Calculated properties

With DD-PBE0 on HSE06 geometries, we obtain for the point defect Ru_Hf in baddeleyite-type HfO2 (charge -1, spin 1/2, about C1 symmetry, nucleus: Hf with 7 O at 2.04 to 2.25 Å, 3.32 Å from the atom with the most spin) a net spin within the atom's Voronoi cell of 0.001 electrons.

Calculations on Mo on Si's site in diamond cubic Si (Fd-3m) (charge -1, spin 1/2, about D2d symmetry, nucleus: Mo with 4 Si at 2.41 Å, part of the defect and with the most spin) with HSE06 yield a net spin within the atom's Voronoi cell of 1.011 electrons, a s contribution to the site's PAW-sphere spin magnetisation of 0.006 electrons, a l = 1 component of the spin population in the atom's PAW sphere of -0.005 electrons and a d-projected spin magnetization within the atom's PAW sphere of 0.763 electrons.

Calculations on interstitial Ti in 4H-SiC (P63mc) (4H polytype, charge +1, spin 3/2, about C3v symmetry, nucleus: Si with 4 C at 1.86 to 1.97 Å and 1 Ti at 2.47 Å, 2.47 Å from the atom with the most spin, mean of 3 alike) with DD-PBE0 on HSE06 geometries yield a net spin within the atom's Voronoi cell of 0.075 electrons.

Calculations on N on O's site in rutile SnO2 (P42/mnm) (charge +3, spin 1, about C1 symmetry, nucleus: Sn with 5 O at 1.97 to 2.07 Å, 2.56 Å from the atom with the most spin) with PBEsol on HSE06 geometries (remark: this charge is never the stable one) yield a net spin within the atom's Voronoi cell of 0.014 electrons.

With r2SCAN on HSE06 geometries, we obtain for the point defect Sb_Hf in monoclinic Hf1 O4 Zr1 (Pc) (polar orthorhombic phase, Hf and Zr in alternate (001) planes, charge -2, spin 1/2, about C1 symmetry, nucleus: Zr with 7 O at 2.08 to 2.29 Å, 3.33 Å from the atom with the most spin) (remark: this charge is never the stable one; a lower, rearranged state exists) a net spin within the atom's Voronoi cell of 0.245 electrons.

With HSE06, we obtain for the As_Si-O_i associate in α-quartz SiO2 (charge 0, spin 1/2, about C1 symmetry, nucleus: Si with 4 O at 1.61 Å, 3.25 Å from the atom with the most spin) a net spin within the atom's Voronoi cell of 0.000 electrons.

With r2SCAN on HSE06 geometries, we obtain for the point defect Fe_In in c-In2O3 (charge 0, spin 5/2, on the In site with 6 O at a mean 2.19 Å, about C2 symmetry, nucleus: In with 6 O at 2.12 to 2.24 Å, 3.35 Å from the atom with the most spin, mean of 2 alike) a net spin within the atom's Voronoi cell of 0.001 electrons.

With r2SCAN on HSE06 geometries, we obtain for the point defect V_Ga in zinc-blende GaAs (F-43m) (charge -1, spin 1, about C3v symmetry, nucleus: Ga with 4 As at 2.43 to 2.48 Å, 4.58 Å from the atom with the most spin, mean of 3 alike) (remark: probably depends on the cell's size) a net spin within the atom's Voronoi cell of 0.007 electrons.

Calculations on Sb on N's site in β-Si3N4 (P63/m) (charge -1, spin 1/2, on the N site with 3 Si at a mean 1.74 Å, about Cs symmetry, nucleus: Si with 4 N at 1.73 to 1.74 Å, 4.59 Å from the atom with the most spin) with HSE06 (remark: this charge is never the stable one) yield a net spin within the atom's Voronoi cell of 0.018 electrons, a s contribution to the site's PAW-sphere spin magnetisation of 0.006 electrons, a l = 1 component of the spin population in the atom's PAW sphere of 0.009 electrons and a d-projected spin magnetization within the atom's PAW sphere of 0.002 electrons.

With PBEsol on HSE06 geometries, we obtain for the V_Ge-F_i associate in zinc-blende SiGe (an ordered alloy, charge -2, spin 1/2, about Cs symmetry, nucleus: Si with 4 Ge at 2.40 Å, 6.13 Å from the atom with the most spin, mean of 2 alike) a net spin within the atom's Voronoi cell of 0.011 electrons.

Calculations on the V_Ga-V_P associate in zinc-blende GaP (charge -1, spin 1/2, about Cs symmetry, nucleus: Ga with 4 P at 2.36 to 2.39 Å, 6.78 Å from the atom with the most spin) with HSE06 (remark: this charge is never the stable one) yield a net spin within the atom's Voronoi cell of 0.006 electrons, a s contribution to the site's PAW-sphere spin magnetisation of 0.001 electrons, a l = 1 component of the spin population in the atom's PAW sphere of 0.003 electrons and a d-projected spin magnetization within the atom's PAW sphere of 0.002 electrons.

With HSE06, we obtain for the V_O-V_O associate in zircon-type HfSiO4 (charge -3, spin 1/2, about C1 symmetry, nucleus: Hf with 6 O at 2.11 to 2.68 Å and 1 Hf at 3.06 Å, 3.06 Å from the atom with the most spin) a net spin within the atom's Voronoi cell of 0.207 electrons, a s contribution to the site's PAW-sphere spin magnetisation of 0.004 electrons, a l = 1 component of the spin population in the atom's PAW sphere of 0.005 electrons and a d-projected spin magnetization within the atom's PAW sphere of 0.143 electrons.

With DD-PBE0 on HSE06 geometries, we obtain for the B_Si-V_N associate in sinoite (Si2N2O) (charge -1, spin 1/2, about C1 symmetry, nucleus: Si with 1 O at 1.64 Å and 3 N at 1.71 to 1.75 Å, 4.84 Å from the atom with the most spin) (remark: this charge is never the stable one) a net spin within the atom's Voronoi cell of 0.011 electrons.

Calculations on the H_i-H_i associate in monoclinic ZrO2 (charge +1, spin 1/2, about C1 symmetry, nucleus: Zr with 7 O at 2.04 to 2.32 Å, 4.0 Å from the atom with the most spin) with HSE06 (remark: this charge is never the stable one) yield a net spin within the atom's Voronoi cell of 0.026 electrons, a s contribution to the site's PAW-sphere spin magnetisation of 0.002 electrons and a d-projected spin magnetization within the atom's PAW sphere of 0.020 electrons.

Calculations on Ge on Al's site next to a vacancy of O in α-Al2O3 (R-3c) (charge 0, spin 1/2, about C1 symmetry, nucleus: Al with 5 O at 1.85 to 1.97 Å, 2.91 Å from the atom with the most spin) with HSE06 yield a net spin within the atom's Voronoi cell of 0.203 electrons, a s contribution to the site's PAW-sphere spin magnetisation of 0.034 electrons, a l = 1 component of the spin population in the atom's PAW sphere of 0.039 electrons and a d-projected spin magnetization within the atom's PAW sphere of 0.010 electrons.

With HSE06, we obtain for Cu on Ti's site in rutile TiO2 (P42/mnm) (charge 0, spin 3/2, about C1 symmetry, nucleus: Ti with 6 O at 1.88 to 2.10 Å, 3.49 Å from the atom with the most spin) (remark: a lower, rearranged state exists) a net spin within the atom's Voronoi cell of 0.000 electrons and a l = 1 component of the spin population in the atom's PAW sphere of 0.001 electrons.

With HSE06, we obtain for interstitial Co in wurtzite GaN (P63mc) (charge +1, spin 1, about C3v symmetry, nucleus: Co with 6 N at 2.13 to 2.41 Å and 6 Ga at 2.26 to 2.56 Å, part of the defect and with the most spin) a net spin within the atom's Voronoi cell of 1.826 electrons, a s contribution to the site's PAW-sphere spin magnetisation of 0.005 electrons, a l = 1 component of the spin population in the atom's PAW sphere of 0.015 electrons and a d-projected spin magnetization within the atom's PAW sphere of 1.804 electrons.

With r2SCAN on HSE06 geometries, we obtain for the point defect C_O in wurtzite ZnO (charge 0, spin 1, about C1 symmetry, nucleus: C with 4 Zn at 2.01 to 2.05 Å, part of the defect and with the most spin) a net spin within the atom's Voronoi cell of 1.198 electrons.